Simulation summary

crystal; symmetry; system; method; remark; result
Sc,F-codoped polar orthorhombic HfO₂ (Pca2₁) with Sc on 3.12% of cation sites and F on 1.56% of anion sites; -; stress-free boundary conditions, one quasirandom Hf₃₁ScO₆₃F simulation cell, whole-cell polarization switching that swaps polar and spacer layers; r2SCAN+rVV10; "this method missed its lab check; another path to the same state is lower; real films switch at far lower fields"; "intrinsic coercive field from the path's steepest slope (forward) 17.9 MV/cm; intrinsic coercive field from the path's steepest slope (backward) 15.8 MV/cm"
corundum (Al₂O₃); -; Au-for-Al substitution; DD-RSH-CAM; this charge state isn't settled; "distance from the Au atom to its nearest neighbour, O (charge -1) 2.03 Å; displacement of the Au atom from the lattice site (charge -1) 0.24 Å; distance from the Au atom to its nearest neighbour, O (charge -2) 2.08 Å; displacement of the Au atom from the lattice site (charge -2) 0.66 Å; distance from the Au atom to its nearest neighbour, O (charge -4) 2.29 Å; displacement of the Au atom from the lattice site (charge -4) 1.10 Å"
amorphous mixed oxide of indium, gallium and zinc in the atomic proportions 2:1:2; -; "O atom (bonded to 3 In and 1 Zn; 2.45 Å from the defect) at an O vacancy (charge 0; the missing O was bonded to 2 In and 2 Zn; nearest metals In at 2.0 Å, In at 2.2 Å, Zn at 2.6 Å, Zn at 3.1 Å and In at 3.7 Å)"; LAK on r2SCAN geometries; "such values missed their lab check; a learned potential made the glass; it may ionize in a larger cell"; quadrupole coupling C_Q of ¹⁷O 1.56 MHz
TiN(100) slab with N/Ti termination and a CH₃O adsorbate layer; -; in-plane cell area 1.07 nm²; rev-vdW-DF2; -; "work function (9.3 per nm²) 3.28 eV; mean Bader charge per adsorbate (9.3 per nm²) -0.50 e; work function (10.2 per nm²) 3.18 eV; mean Bader charge per adsorbate (10.2 per nm²) -0.50 e; work function (11.2 per nm²) 3.31 eV; mean Bader charge per adsorbate (11.2 per nm²) -0.49 e"
Rh; Fm-3m; free-standing 2.29 nm thick (110) film, 17 atomic layers; RPBE on rescaled r2SCAN geometries; not checked against measurements; "excess energy over the bulk crystal (0 K) 0.163 eV/atom; excess energy per nominal surface area (0 K) 2.12 J/m²"
gaseous InMe2(OCH2CF3); -; name: dimethyl(2,2,2-trifluoroethoxo)indium; ωB97M-V without VV10//ωB97X-D3(BJ); not checked against measurements; mean static electronic polarizability 13.7 Å³
hydroxylated monoclinic ZrO2(-111), with 4.5 bridging OH per nm²; -; reaction O-H* + Si(nPr)(OMe)3 → O-Si(nPr)(OMe)2* + MeOH (Si(nPr)(OMe)3 = trimethoxy(propyl)silane), 1.33 nm² cell, gas at 10 Pa; transition-state theory on HSE06-D3(BJ)//r2SCAN+rVV10; "r2SCAN+rVV10 missed its lab check on sticking probabilities; includes a rearrangement of the surface"; "Arrhenius activation energy of the reaction from the adsorbed state (250 °C) 0.56 eV; log10 of the rate constant of the reaction from the adsorbed state in s⁻¹ (250 °C) 7.9"
gas-phase reaction Zr(NEt2)4 → Zr(NHEt)(NEt2)3 + C2H4; -; -; ωB97M-V//PBE0-D3(BJ); not checked against measurements; "reaction enthalpy at 298 K 72.6 kJ/mol; Gibbs energy of reaction at 298 K and 1 bar 24 kJ/mol; Gibbs energy of reaction at 500 K and 1 bar -11 kJ/mol; Gibbs energy of reaction at 700 K and 1 bar -45 kJ/mol"
Ir₂BaB₂; I4/mmm; DFT-r2SCAN optimised crystal structure; DFT-PBEsol; -; "ballistic conductance per area (across the (001) plane) 0.213 ×10¹⁵ S/m²; ballistic conductance per area (across the (100) plane) 0.301 ×10¹⁵ S/m²; ballistic conductance per area (across the (110) plane) 0.319 ×10¹⁵ S/m²; ballistic conductance per area (across the (101) plane) 0.296 ×10¹⁵ S/m²; ballistic conductance per area (across the (111) plane) 0.315 ×10¹⁵ S/m²"
amorphous In-Ga-Zn oxide (In:Ga:Zn = 2:1:1); -; Ga atom (bonded to 4 O at 1.80 to 1.97 Å), defect-free, quenched sample 2; HSE06 on r2SCAN geometries; "such values missed their lab check; a learned potential made the glass"; quadrupole coupling C_Q of ⁷¹Ga -28.6 MHz
a-MgSiO₃; -; reaction Mg-O + HF → Mg-F + H-O of one molecule with one Mg-O bond, at one 3.05 Å bond picked as typical, with the attacked Mg bonded to 5 O, and the leaving O to 2 Si at angles of 77° and 149° to the bond, at the transition state; r2SCAN+rVV10; "a learned potential made the glass; other bonds change too; the attacked bond doesn't fully break"; "Bader charge of the attacked Mg 1.71 e; Bader charge of the leaving O -1.54 e; Bader charge of the molecule's F -0.87 e; Bader charge of the transferred H 0.70 e"
amorphous InGaO_x (In/Ga = 1/1); -; "O atom (bonded to 1 In and 2 Ga; 2.81 Å from the defect) at an O vacancy holding one H (charge -1; as H on metal; the missing O was bonded to 1 In and 2 Ga; nearest metals Ga at 1.9 Å, Ga at 2.1 Å, In at 2.2 Å, In at 3.5 Å and Ga at 3.7 Å)"; DFT (r2SCAN); "not checked against measurements; a learned potential made the glass; metals trap two of the electrons, and in HSE06 such forms are almost never as stable as charge +1; without the cell's charged background, about 0.2 eV higher per unit of positive charge; with the core hole its sign may differ"; "initial-state O 1s binding-energy shift (relative to its element's mean in the defect-free film) 0.14 eV; initial-state O 1s binding-energy shift (relative to the same atom without the defect) -0.31 eV"